Calculated properties

[harmonic transition-state theory on r2SCAN+rVV10//rev-vdW-DF2] *Ni(PF3)3 decomposition to *Ni(PF3)2 + *PF3 over the Ni/Si-terminated (010) facet of NiSi (lattice constants b < a < c) (remark: the same calculation in rev-vdW-DF2 missed its lab check on barriers; the surface itself rearranges): 200 °C forward rate constant, log10(k/s⁻¹) = 11.4, 300 °C forward rate constant, log10(k/s⁻¹) = 11.5, 400 °C forward rate constant, log10(k/s⁻¹) = 11.6
[DFT (r2SCAN)] oxygen vacancy in amorphous mixed In–Nb oxide, metal ratio In:Nb = 5:1, averaged over sites (remark: a learned potential made the glass; not checked against measurements; the RPA puts such levels lower in energy; single trapped electrons weren't searched, and may be lower in hybrids; at some sites another trap is over 1 eV lower): EC − ε(+2/0), both charge states at one site = -0.31 eV
[LAK on r2SCAN geometries] amorphous In-Ga-Zn oxide (In:Ga:Zn = 3:2:1), O atom (bonded to 1 In and 3 Ga; to 3 Ga without the defect; 2.89 Å from the defect) at an O vacancy holding one H (charge -1; as H on metal; the missing O was bonded to 2 In and 2 Ga; nearest metals Ga at 1.6 Å, In at 2.1 Å, Ga at 2.2 Å, In at 2.8 Å and Zn at 3.4 Å) (remark: such values missed their lab check; a learned potential made the glass; it may ionize in a larger cell; metals trap two of the electrons, and in HSE06 such forms are almost never as stable as charge +1): ¹⁷O quadrupolar coupling constant C_Q = 4.28 MHz
[transition-state theory on r2SCAN+rVV10] otherwise clean Ge(001)-2×1, reaction SiCl3* → SiCl2* + Cl* (decomposition of an adsorbed fragment; the group's Cl moves to a surface Ge atom that is two bonds from its site, and its Si atom bonds to a surface Ge atom that is two bonds from its site) at the two atoms of one dimer (Ge-SiCl3 and Ge-Cl), 2.56 nm² cell (remark: this method missed its lab check on barriers; a state with two lone dangling bonds may have a lower, spin-polarized form; the saddle may be that of another motion): log10 of the rate constant in s⁻¹ at 300 °C = 2.6, log10 of the rate constant in s⁻¹ at 400 °C = 4.1, log10 of the rate constant in s⁻¹ at 500 °C = 5.3
[rev-vdW-DF2] bare (110) surface of NiAl, ordered monolayer of the phosphonic acid C11H26NO3P (R-PO(OH)2 → RPO3H* + ½ H2, R = 11-aminoundecyl), 4.33 molecules/nm², 1 per cell (remark: not checked against measurements): per-molecule reaction energy ΔEr (from the uncoated surface and gaseous reactant, ΔEr < 0 favorable) = -3.28 eV, reaction energy per unit area relative to the uncoated surface and gas-phase molecules (negative = favorable) = -14.2 eV/nm², substrate workfunction (WF) before SAM deposition = 4.95 eV
[r2SCAN ΔSCF on r2SCAN+rVV10 geometries] bare Si(111), with adatoms and rest atoms (2×2), O atom (bonded to C, and to Si of the surface; accepting an H bond from O) of intact adsorbed acetylacetone (enol), coverage 0.65 × 10¹⁴ cm⁻² (remark: not checked against measurements; the real surface's full reconstruction is left out; at best metastable, as a reacted form is lower): O 1s binding energy shift relative to O bonded to C in gas-phase acetylacetone = -0.47 eV, initial-state part of the O 1s shift (relative to O bonded to C in gaseous Hacac) = 1.56 eV, screening (final-state) part of the O 1s binding-energy shift vs. O bonded to C in gas-phase acetylacetone = -2.03 eV
[ωB97X-D3(BJ)] gaseous SbMe2(NiPr2), name: (diisopropylamido)dimethylantimony: charge on the Sb atom from Hirshfeld population analysis (HPA) = 0.33 e, q_Hirshfeld per Me ligand = -0.10 e, Hirshfeld charge of the NiPr₂ ligand = -0.14 e
[LAK with a full core hole on r2SCAN geometries] gallium zinc oxide (amorphous, 1 Ga per 1 Zn), O atom (neighbours Ga at 1.85 Å (which has 4 O), Ga at 1.88 Å (5 O), Zn at 1.95 Å (4 O)), defect-free quenched configuration #1, spectral broadening 1 eV, measured ZnO peak used as the energy calibration standard (remark: not checked against measurements; a learned potential made the glass): cross section at the 1st of 3 maxima in the O K-edge NEXAFS spectrum = 0.99 Mb, O K-edge XAS intensity at the top of peak 2 of 3 (as a cross section) = 1.22 Mb, oxygen K-edge X-ray absorption cross section at peak 3 of 3 = 0.73 Mb
[DFT (r2SCAN)] indium zinc oxide (amorphous, 5 In per 1 Zn), O atom (bonded to 3 In and 1 Zn at 2.01 to 2.50 Å), pristine, quenched model 7 (remark: such values missed their lab check; a learned potential made the glass): ¹⁷O quadrupolar coupling constant C_Q = 2.83 MHz, EFG asymmetry parameter η = 0.75
[DD-PBE0 on HSE06 geometries] wurtzite GaN, complex of substitutional Al on the Ga site and substitutional Zn on the Ga site (Al_Ga–Zn_Ga), charge 0, spin 1/2, about C1 symmetry, nucleus: Ga with 4 N at 1.95 Å, 5.04 Å from the atom with the most spin (remark: the sign means little, as η is near 1): CQ(⁶⁹Ga) = 1.47 MHz
[r2SCAN+rVV10] clean Mo(110), band of the bend of CH bonded to two C and two Mo (the 7th highest in wavenumber of 7 such; 3 modes per cell) at the reacting site before the step C5H5* → C5H4* + H* (earlier: Cp is adsorbed alone), computational cell 1.1 nm² in area (remark: such values missed their lab check in r2SCAN+rVV10): minimum harmonic wavenumber among the band's modes = 755 1/cm, ω_harm (highest mode of the band) = 791 1/cm
[RPBE//rev-vdW-DF2] reaction AlH2(EtCp)* → AlH2* + (EtCp)* on Al/Ru-terminated RuAl(110) (remark: this method puts whole depositions too far uphill; an adsorbate's ring lies on the surface, and has nearly left its metal): ΔEr (each adsorbed species calculated separately) = -0.05 eV
[LAK on r2SCAN geometries] amorphous InGaZnO4, H atom (neighbours Zn at 1.64 Å (which has 3 O), In at 2.08 Å (6 O); nearest O at 2.41 and 2.65 Å) at an O vacancy with one H 4.2 Å away (charge -1; as H on metal; the missing O was bonded to 2 In, 1 Ga and 1 Zn; the metals nearest to the vacant site are In at 1.6 Å, In at 2.0 Å, Zn at 2.2 Å, Ga at 3.3 Å and Ga at 3.4 Å) (remark: such values missed their lab check, which had only other elements; a learned potential made the glass; metals trap two of the electrons, and in HSE06 such forms are almost never as stable as charge +1): C_Q(²H) = 0.074 MHz, EFG asymmetry parameter η = 0.07
[DFT-PBEsol] (101)-oriented alpha-cristobalite SiO2 with 4.9 Q3 Si-OH surface sites per nm², band of the O-H stretch of hydrogen-bonded OH bonded to Si (the higher in wavenumber of 2 such; one mode per cell) at the reacting site after the step O-Hf(C5H5)(NMe2)2* → O-HfH(C5H5)(NMe2)* + MeN=CH2 (earlier: HfCp(NMe2)3 binds at O-H and loses NMe2 as HNMe2), computational cell 1.6 nm² in area (remark: such values missed their lab check in r2SCAN+rVV10; the product may have lower forms): harmonic vibrational frequency = 3329 1/cm
[one-shot HSE06 on r2SCAN+rVV10 orbitals and geometries] free-standing 6-cation-layer film of hexagonal P-3m1 La2O3 with (0001) faces, indexed on a 3.9 × 3.9 × 6.1 Å cell, 2×2 cell, bare, doped with 2 N for O and 1 O vacancy per 53 Å² cell, dopants in the outermost cation layer (remark: not checked against measurements): N dopant formation energy with NH3 as the source and H2O as the sink = 3.480 eV per N
[hybrid DFT (HSE06)] diamond (C), substitutional Pd (Pd_C), minimum-energy configuration at every charge state (remark: the spin is unsure): (0/+) charge transition level above the VBM = 2.25 eV, pressure coefficient of the (+1/0) charge transition level with respect to the valence band edge = 4 meV/GPa, pressure dependence of the (+1/0) level depth below EC, d(EC − ET)/dP = 1 meV/GPa
[RPBE//r2SCAN+rVV10] LaCl3(10-10), reaction LaBr3* → La vacancy + LaBr3(g) at a top La atom (originally bonded to 8 Cl), 1.96 nm² cell (remark: not checked against measurements): ΔE_des of the etch product = 2.12 eV
[RPBE ΔSCF on r2SCAN+rVV10 geometries] clean Ru(0001), Ta atom (bonded to 4 N, and to Ru of the surface) of intact adsorbed Ta(NtBu)(NEt2)3, coverage 0.63 × 10¹⁴ cm⁻² (remark: its lab check passed, but had no case like this; its calibration, in a metal, may not carry over; less sure for a transition metal in a compound): Ta 4f7/2 core-level binding energy (CLBE, Fermi-level reference, aligned to one measured peak) = 23.32 eV
[DFT (r2SCAN)] amorphous oxide with a metal composition of In:Ga:Zn = 1:4:1, Ga atom (bonded to 4 O; to 5 O without the defect; 3.66 Å from the defect) at an O vacancy (charge 0; the missing O was bonded to 3 Ga; nearest metals Ga at 1.4 Å, Ga at 1.7 Å, Ga at 2.0 Å, Ga at 3.3 Å and Ga at 3.7 Å) (remark: such values missed their lab check; a learned potential made the glass; includes a lasting rearrangement of the glass): ⁷¹Ga quadrupole coupling C_Q (eQV_zz/h) = 15.8 MHz, EFG asymmetry parameter η = 0.56
[RPBE//rev-vdW-DF2] B(ads) on Ir(111) predosed with B to 21.3 atoms per nm², slab area 1.03 × 10⁻¹⁴ cm² per cell (remark: the same calculation in rev-vdW-DF2 missed its lab check on clean surfaces; the search may have missed a lower arrangement of the layer): formation energy relative to BH3(g) and H2(g) = -0.80 eV, adsorption energy relative to that on the clean surface (positive = destabilized) = 0.36 eV
[HSE06+rVV10 on r2SCAN+rVV10 geometries] one In adatom on free-standing monolayer 1H-MoS2 carrying a columnar O double substitution of S, adatom at its adsorption site, supercell with 81 sheet atoms (remark: the spin state depends on the k-mesh): HOMO energy referenced to vacuum at the atom-bearing face = -4.32 eV, ε_LUMO relative to E_vac on the atom's side = -3.99 eV
[detailed balance with unit sticking on optB88-vdW//rev-vdW-DF2] CF4 adsorbed on Pt(111) (remark: the same calculation in rev-vdW-DF2 missed its lab check on binding energies): log10(kd/s⁻¹) for desorption at 200 °C = 12.6, log10(kd/s⁻¹) for desorption at 300 °C = 12.8, log10(kd/s⁻¹) for desorption at 400 °C = 12.9
[DD-RSH-CAM] cubic BN, substitutional Pt on the B site (Pt_B): lower limit of the stable charge states = -3 e
[DFT (r2SCAN)] amorphous In-Ga-Zn oxide (In:Ga:Zn = 2:3:1), H atom (neighbours Ga at 1.62 Å (which has 3 O), In at 2.16 Å (5 O); nearest O at 2.69 and 2.78 Å) at an O vacancy holding two H (charge +2; as one H on metal and a hydroxyl; the missing O was bonded to 1 In, 2 Ga and 1 Zn; nearest metals Ga at 1.8 Å, Ga at 2.3 Å, In at 2.4 Å, Zn at 2.8 Å and Ga at 3.4 Å) (remark: such values missed their lab check, which had only other elements; a learned potential made the glass): C_Q(²H) = 0.062 MHz, EFG asymmetry parameter η = 0.37
[hybrid DFT (HSE06)] alpha-Al2O3 (space group R-3c), Te on O's site, net spin 0 μB at charge +6 and 1 μB at charge +5 (remark: it has rearranged away from the named sites; the same atoms are lower as another defect; an unsure charge correction; such values missed their lab check): Franck–Condon relaxation energy in charge state +6 after a vertical transition from charge state +5 = 1.50 eV, Huang–Rhys factor in charge state +6, starting from the geometry of charge state +5 = 38, effective phonon energy at charge +6, +6/+5 configuration coordinate = 32 meV, Franck–Condon relaxation energy in charge state +5 after a vertical transition from charge state +6 = 2.05 eV, Huang–Rhys factor in charge state +5, starting from the geometry of charge state +6 = 64, effective phonon energy at charge +5, +6/+5 configuration coordinate = 27 meV
[HSE06 at r2SCAN's lattice] wurtzite BeO (space group #186), complex of substitutional B on the Be site and substitutional B on the Be site (B_Be–B_Be), charge state -1, C1 symmetry: minimum B-O bond distance at the defect site = 1.438 Å, average B–O bond length (2 bonds) for the defect B atom farther from its nearest O = 1.509 Å
[r2SCAN+rVV10] a-Al2SiO5, reaction Al-O + HBr → Al-Br + H-O of one molecule with one Al-O bond, site: one bond selected for low TS energy, length: 2.09 Å, attacked Al neighbours: 5 O, leaving O neighbours: 1 Si + 2 Al, angles to the bond at O: 92°, 132° (remark: a learned potential made the glass): zero-point energy correction to the pre-reaction complex energy (relative to the free gas and the empty glass) = 0.05 eV, ΔZPE‡ relative to the separated gas molecule and glass host = 0.01 eV, ZPE-corrected minus uncorrected reaction energy (both measured from the free gas and the empty glass) = 0.16 eV
[r2SCAN+rVV10] W(110) with 0.5 ML O in threefold hollows, (2×1), band of the C-H stretch of CH3 bonded to N (the lower in wavenumber of 2 such; one mode per cell) at the reacting site after the step SiMe3(NMe2) → SiMe3* + NMe2*, computational cell 1.1 nm² in area (remark: the product may have lower forms): ⟨d⟩ of the stretching bonds = 1.110 Å, Cartesian interatomic force constant along the bond = 24.0 eV/Å²
[RPBE//r2SCAN+rVV10] Ni(111) with 4.8 Cl per nm² on its terrace, etch step *NiCl + *Cl → NiCl2(g) (the Ni is an adatom, and takes Cl from the terrace), 0.83 nm² cell (remark: not checked against measurements; the open-shell product is less sure): energy of the desorbed gaseous product relative to its adsorbed state = 1.27 eV, negative of the adsorption energy of the gaseous product in its most stable adsorbed form found = 1.52 eV
[HSE06 ΔSCF on r2SCAN geometries] gallium zinc oxide (amorphous, 2 Ga per 1 Zn), O atom (neighbours Ga at 1.85 Å (which has 4 O), Ga at 1.85 Å (4 O), Zn at 2.02 Å (4 O)), pristine, quenched model 4 (remark: not checked against measurements; a learned potential made the glass): ΔBE(O 1s) relative to the O mean in the defect-free film = 0.00 eV
[hybrid DFT (HSE06)] interstitial O near the a-HfO2/a-Al2O3 interface, in amorphous Al2O3, 4.9 Å away from interface 1, relaxed coordination 2 × Al + 1 × O in charge state 0 and 3 × Al in charge state -2 (remark: one site in one model): M_tot (spin) for charge state 0 = 0.00 Bohr magnetons, nearest-neighbour distance of the O atom (O–O), q = 0 = 1.454 Å, atomic charge of O in the intrinsic atomic orbital basis, charge state 0 = -0.47 e
[r2SCAN with HSE06 band edges] Ga3AlP4 (space group #215), substitutional Ni on the Ga site (Ni_Ga), chemically ordered alloy (remark: less sure for a partly filled d or f shell; this method missed its lab check): (−/0) charge transition level above the VBM = 0.88 eV, (−/0) charge transition level below the CBM = 1.41 eV, (2−/−) charge transition level above the VBM = 1.63 eV, (2−/−) charge transition level below the CBM = 0.66 eV